Calculated properties

* HfTi5In2 in Cmmm: r2SCAN meta-GGA highest zone-centre vibration of the computed cell 258.1 cm⁻¹, energy of mixing from Ti3In and Hf3In in the I4/mmm structure 26.83 meV/atom
* CsBi2F7 in Cmmm, -0.75% uniaxial strain along [001]: r2SCAN meta-GGA lowest optical phonon at the zone centre (negative if imaginary) -67.37 cm⁻¹